First-principles data

## VMo2P (#121)
r2SCAN meta-GGA results
lowest intraband plasma frequency over all polarization directions: 1.91 eV
ħω_p (largest principal component): 2.72 eV
bulk resistivity times mean free path, ρ0λ: 24.4 10⁻¹⁶ Ω m²
minimum ρλ over the transport axes: 17.7 10⁻¹⁶ Ω m²
resistivity–mean free path product along the least favorable axis: 30.2 10⁻¹⁶ Ω m²
rms Fermi velocity: 2.12 10⁵ m/s

## caesium pyrosulfate (#8)
r2SCAN meta-GGA results
density: 3.01 g/cm^3
crystal binding energy relative to isolated atoms: 4.25 eV/atom

## Ba2Au2SiAs (#187)
r2SCAN meta-GGA results
transport spin polarization (negative if minority spins dominate): 0.0 %

## BaZnAsH (#156)
r2SCAN with independent particles and r2SCAN's gap results
ε∞ (IPA): 9.59
variation of the optical absorption onset with polarisation: 0.19 eV

## NaInTe2 (I4/mcm)
r2SCAN, of the electrons alone, at long wavelengths results
Δn: 0.489
refractive index: 2.862

## Rb2AgSbI6 (#148)
r2SCAN+rVV10 results
electron effective mass m*: 0.32 m0

## α-magnesium sulphate
r2SCAN meta-GGA results
ratio of the largest to the smallest principal lattice thermal conductivity at 300 K calculated with r2SCAN: 1.8
smallest principal value of the lattice thermal conductivity tensor at 300 K calculated with the r²SCAN functional: 7.13 W/m·K
average relative linewidth ⟨Γ/ω⟩ at 300 K from the r2SCAN phonon Boltzmann equation: 1.5 %
highest principal lattice thermal conductivity (LTC) at 300 K from an r2SCAN phonon BTE calculation: 12.58 W/m·K
phonon mean free path at 50% cumulative lattice thermal conductivity at 300 K (BTE, r2SCAN): 19.3 nm
mean κ_lat at 300 K with no phonon–isotope scattering (r2SCAN phonon BTE): 9.35 W/m·K

## RhZn2 (#123)
r2SCAN meta-GGA results
density: 7.88 g/cm^3
crystal binding energy relative to isolated atoms: 3.15 eV/atom
electronic density of states at the Fermi level N(EF): 0.263 per eV per atom

## Y2Ru2Te (#166)
r2SCAN meta-GGA results
lowest zone-center optical phonon frequency: 82 cm^-1
frequency of the highest optical mode at q = 0 neglecting LO–TO splitting: 191 cm^-1

## CaPdHg2In2 (Pmma)
r2SCAN meta-GGA results
total magnetic moment per atom: 0.0 μB per atom

## Th3Al2C (#213)
r2SCAN, from the Fermi surface results
average unscreened plasma frequency: 1.61 eV

## HgGaF4 (#2)
an optimally tuned hybrid (PBE-based, with a spin-orbit correction) results
calculated Eg,dir − Eg,fund (OT hybrid functional): 0.39 eV

## RbI2O5F (#7)
r2SCAN, of the electrons alone, at long wavelengths results
Δn: 0.223
refractive index: 1.765

## MgInCl3 (#148)
HSE06 hybrid DFT results
calculated band gap: 3.6 eV

## CaB2C2 (#140)
r2SCAN, of the electrons alone, at long wavelengths results
refractive index: 3.500
Δn: 0.865

## CdI3 (#59)
r2SCAN+D4 results
mean atomic volume: 43 Å³/atom

## ordered In0.25Al0.75As (#121)
r2SCAN+rVV10 results
calculated band gap: 1.8 eV

## Li13Pb3 (R-3m)
r2SCAN meta-GGA results
mean atomic volume: 19 Å³/atom

## calcium tin oxide (#74)
r2SCAN meta-GGA results
remark: without LO-TO splitting
highest optical phonon frequency at Γ: 753 cm^-1

## Li4Sr3Ge2Sb2 (Immm)
r2SCAN+rVV10 results
density: 4.21 g/cm^3
decomposition energy (negative if stable): 39 meV/atom
crystal binding energy relative to isolated atoms: 3.20 eV/atom

## YAg3(CN)6 (R-3m)
r2SCAN meta-GGA results
enthalpy of formation: 0.1 eV/atom

## CaEuSnCl6 (P3m1)
r2SCAN+rVV10 results
calculated band gap: 0.6 eV

## cadmium hafnate (#161)
r2SCAN meta-GGA results
bulk modulus K: 187 GPa

## BiAl(BO3)2 (R-3)
r2SCAN meta-GGA results
static dielectric constant κ: 17